First-principles data

According to r2SCAN, tetragonal Co1 Pd8 (I4/mmm, No. 139) has a site moments (Co) of 2.36 μB.
At the r²SCAN+U level, monoclinic Ba1 Cr2 Fe1 O8 (C2/m, No. 12) shows a site moments (Fe) of 3.50 μB.
According to r2SCAN, Co2Pd (Pnma) has a site moments (Pd) of 0.32 μB.
At the r²SCAN+U level, rhombohedral F6 Pu1 Zr1 (R3̄m, No. 166) shows a site moments (Pu) of 5.14 μB and a site moments (Zr) of 0.08 μB.
According to r²SCAN+rVV10, YTe (P-6m2) has a site moments (Y) of 0.33 μB.
At the r²SCAN+U+rVV10 level, monoclinic I5 Mn1 Na2 (Cm, No. 8) shows a site moments (Mn) of 4.29 μB.
According to r2SCAN, orthorhombic Co1 Fe3 (Cmme, No. 67) has a site moments (Co) of 2.07 μB.
At the r2SCAN level, hexagonal In2 Ni1 Sc6 (P6̄2m, No. 189) shows a site moments (Ni) of 0.10 μB and a site moments (In) of -0.06 μB.
According to r2SCAN, triclinic Am1 O9 S2 (P1̄, No. 2) has a site moments (Am) of 2.53 μB.
According to r2SCAN, tetragonal Ca2 La1 Y1 (P4mm, No. 99) has a site moments (La) of 0.05 μB and a site moments (Y) of 0.43 μB.
At the r2SCAN level, tetragonal Nb1 Ni12 Zn3 (P4/mmm, No. 123) shows a site moments (Nb) of -0.06 μB.
According to r²SCAN+U, trigonal Ca1 Cs1 I6 U1 (P3̄1c, No. 163) has a site moments (U) of 2.87 μB.